First-principles data

Nb2V3W (R-3m) by r2SCAN meta-GGA => elastic constant C$_{11}$ 307 GPa, elastic constant C$_{12}$ 163 GPa, elastic constant C$_{13}$ 166 GPa, elastic constant C$_{33}$ 336 GPa, elastic constant C$_{44}$ 79.2 GPa, elastic constant C$_{14}$ 8.4 GPa
Re$_4$V$_5$ (I4/mmm) by r2SCAN meta-GGA => imaginary part of the interband dielectric function at 3 eV 28, imaginary part of the interband dielectric function at 5 eV 16
N$_5$NbSr$_5$ (Pbcm) by r²SCAN shifted to the HSE06 gap => n(0) 2.34, high-frequency dielectric constant ε$_∞$ 5.49, refractive index at 589 nm 2.53, zero-frequency electronic birefringence Δn(0) 0.041, Δn(589 nm) 0.074, E$_{onset}$ (direct absorption, α = 1/μm) 2.54 eV
GdPt2Sn (P63/mmc) by r2SCAN meta-GGA => modulus of rigidity 51.3 GPa, Young's modulus (Y) 137 GPa, lateral contraction ratio ν 0.33, density 13.5 g/cm^3, bulk modulus 136 GPa, A^U 0.10
BaMgO$_2$ (P4/nmm) by r²SCAN+SOC => spin-splitting energy ΔE (VB) 0.00 meV, valence-band linear Rashba/Dresselhaus spin-splitting coefficient 0.00 eV Å, spin splitting of the conduction band 0.00 meV, linear spin-splitting coefficient of the conduction band 0.00 eV Å
BeCl$_4$NaTl (P2$_1$/m) by r²SCAN shifted to the HSE06 gap+SOC => E$_{onset}$ (direct absorption, α = 1/μm) 5.29 eV, calculated onset–gap separation (E$_{onset}$ − E$_{gap}$) 0.23 eV, E$_{onset}$ (direct absorption, α = 10/μm) 5.46 eV, linear absorption coefficient (direct transitions, 589 nm) 0.00 per μm, limiting efficiency of a 0.5-micrometre-thick solar cell based on the direct absorption spectrum 0.0 %
AuCu$_8$Zn$_4$ (Pmm2) by r2SCAN meta-GGA => plasma energy 6.96 eV, v$_F$,rms 9.21 ×10⁵ m/s, ρ$_{0λ}$ product 10.1 ×10⁻¹⁶ Ω m², plasma frequency along the direction where it is lowest 6.20 eV, largest principal plasma frequency 7.54 eV, resistivity–mean free path product along the best axis 8.93 ×10⁻¹⁶ Ω m²
Cr2Pd9Ag (P4/mmm) by r2SCAN meta-GGA => Cr–Pd nearest-neighbor distance 2.72 Å, nearest-neighbour Pd–Pd distance 2.74 Å, Pd–Ag nearest-neighbor distance 2.77 Å
Ca(IO$_3$)$_2$·H$_2$O (P2$_1$/c) by r2SCAN meta-GGA => elastic constant C$_{46}$ 1.0 GPa
CuKMnSSe$_2$ (Cmcm) by r2SCAN meta-GGA => number of 3p electrons per potassium atom in filled states 6.0, occupied K 3p band center relative to the Fermi level -14.03 eV, number of 3d electrons per copper atom in filled states 9.6, occupied Cu 3d band center relative to the Fermi level -2.53 eV, number of 3d electrons per manganese atom in filled states 5.3, occupied Mn 3d band center relative to the Fermi level -3.51 eV
F$_6$NaRbZn$_2$ (P4/mmm) by r²SCAN+SOC => spin-splitting energy ΔE (VB) 0.00 meV, valence-band linear Rashba/Dresselhaus spin-splitting coefficient 0.00 eV Å, spin splitting of the conduction band 0.00 meV, linear spin-splitting coefficient of the conduction band 0.00 eV Å
Ag$_2$Br$_8$KRe (P-1) by r²SCAN+rVV10 shifted to the HSE06 gap => principal refractive index at 589 nm (20° from b) 0.75, refractive index at 589 nm for light polarized at 17° to a 2.22, refractive index at 589 nm at 39° to the c axis 2.34
Sr5Ca3MnFe7O24 (Cm) by r²SCAN+U => formation energy -2.26 eV per atom
Na3LiPb3O8 (R-3m) by r2SCAN meta-GGA => average volume per atom 13.4 A^3/atom
C$_{20}$H$_{26}$CdN$_4$O$_{12}$S$_2$ (P-1) by r²SCAN+rVV10 => energy spacing of the two uppermost valence bands 0.02 eV
K2NaFeH6 (C2/c) by r2SCAN meta-GGA => m*$_{DOS}$ (electrons) 3.5 m_e, N$_c$ at room temperature 1.6e+20 per cm³, energy separation to the next conduction band of the same spin 0.00 eV, valence band DOS mass 32 m_e, valence band effective density of states N$_v$ at room temperature 4.5e+21 per cm³, ΔE to next VB (same spin) 0.00 eV
Cu$_2$GeLa$_2$Si (P-6m2) by r2SCAN meta-GGA => elastic constant C$_{11}$ 165 GPa, elastic constant C$_{12}$ 44.7 GPa, elastic constant C$_{13}$ 61.1 GPa, elastic constant C$_{33}$ 109 GPa, elastic constant C$_{44}$ 48.2 GPa
Li$_3$NpSe$_6$V$_2$ (P-1) by r2SCAN meta-GGA => magnetic moment at the Np site 3.24 μB, magnetic moment at the V site 2.13 μB
Nb5Ni4P4 (I4/m) by r2SCAN meta-GGA => V$_{zz}$ at the Ni nucleus -2.48 ×10²¹ V/m², η$_Q$(Ni) 0.42, unsigned quadrupole coupling constant (QCC) of Ni 9.72 MHz, highest-frequency Ni NQR line 5.00 MHz, V$_{zz}$ at the P nucleus -1.14 ×10²¹ V/m², η$_Q$(P) 0.95
NiPt$_3$Sn (Pnma) by r2SCAN meta-GGA => Ni–Pt nearest-neighbor distance 2.60 Å, Pt–Sn nearest-neighbor distance 2.67 Å
CaCo$_2$Mn$_4$O$_{12}$ (P1) by r²SCAN+U+rVV10 => net spin moment 0.63 μB per atom
Co$_3$IrSc$_4$ (Pmmm) by r2SCAN meta-GGA => absolute value of the spin moment μ$_S$ at the Co site (SOC included) 1.24 μB
B$_2$RuY (Pnma) by r2SCAN meta-GGA => R(450 nm) 42 %, R(550 nm) 51 %, R(633 nm) 52 %, R(650 nm) 52 %
Cu$_2$Ga$_2$Ni$_3$ (C2/m) by r2SCAN meta-GGA => product of resistivity and electron mean free path along the least favourable axis 11.8 ×10⁻¹⁶ Ω m²